DFT results

| compound | space group | theory | remark | result |
|---|---|---|---|---|
| LaAuOS | Cmme | mBJ | - | harmonic mean of the directional hole effective masses 0.453 m₀ |
| CdC2N2Se2 | C2/c | r²SCAN | doubtful | harmonic mean of the directional hole effective masses 1.466 m₀ |
| AgPN2 | I-42d | LDA+U | - | harmonic mean of the directional hole effective masses 1.265 m₀ |
| BaTiPb2O6 | P4mm | mBEEF | - | harmonic mean of the directional hole effective masses 1.709 m₀ |
| Ag₂LiAsTeSe₃ | P1 | HISS+SOC | - | harmonic mean of the directional hole effective masses 0.338 m₀; excess enthalpy over a mechanical mixture of I4̄ Ag₂LiAsSe₄ and I4̄ Ag₂LiAsTe₄ 3.340 meV per atom |
| ordered K₀.₅Na₀.₅LiSe | P4mm | GGA-PBEsol | doubtful | harmonic mean of the directional hole effective masses 0.678 m₀ |
| ordered Cd₀.₂₅Zn₀.₇₅S₀.₂₅Se₀.₇₅ | Cm | TASK | - | harmonic mean of the directional hole effective masses 0.412 m₀ |
| ordered RbLiCdSe₁.₅S₀.₅ | C2 | GGA-PBEsol | - | harmonic mean of the directional hole effective masses 0.516 m₀; isotropic shear modulus μ (Hill approximation) 13.02 GPa; VRH Young's modulus 33.27 GPa; maximum zone-centre vibrational frequency of the computational cell 344.6 cm-1; excess enthalpy over a mechanical mixture of I4̄m2 RbLiCdS₂ and I4̄m2 RbLiCdSe₂ 2.401 meV per atom; VRH Poisson's ratio 0.277 |
| BaSrTiSe4 | P21/m | r²SCAN | doubtful | harmonic mean of the directional hole effective masses 0.842 m₀ |
| ordered GaTe₀.₅S₀.₅ | R3m | mBEEF | - | harmonic mean of the directional hole effective masses 0.488 m₀ |
| CsSiS₃ | P1̄ | HISS+SOC | - | harmonic mean of the directional hole effective masses 1.465 m₀; isotropic shear modulus μ (Hill approximation) 13.25 GPa; VRH Young's modulus 34.00 GPa; VRH Poisson's ratio 0.283; longitudinal wave velocity of the polycrystalline aggregate 3.789 km s⁻¹; S-wave velocity of the polycrystalline material 2.086 km s⁻¹ |
| ordered InSi₀.₅Ge₀.₅O₃ | P31m | r²SCAN+D3(BJ)-ATM | - | harmonic mean of the directional hole effective masses 0.962 m₀; maximum zone-centre vibrational frequency of the computational cell 853.3 cm-1; excess enthalpy over a mechanical mixture of P3̄1m InGeO₃ and P3̄1m InSiO₃ -13.48 meV per atom |
| BaBi₂S₄ | Cmcm | DFT-LDA | doubtful | harmonic mean of the directional hole effective masses 0.402 m₀ |
| LiBa₂CuP₂ | P6̄m2 | DFT-LDA | doubtful: the gap is so narrow that the bands may be inverted | harmonic mean of the directional hole effective masses 0.168 m₀ |
| Tl₂SBr₆ | Fm3̄m | r²SCAN | doubtful | harmonic mean of the directional hole effective masses 1.121 m₀ |
| MgSc₂GeO₆ | R3 | r²SCAN+D3(BJ)-ATM | doubtful | harmonic mean of the directional hole effective masses 2.345 m₀ |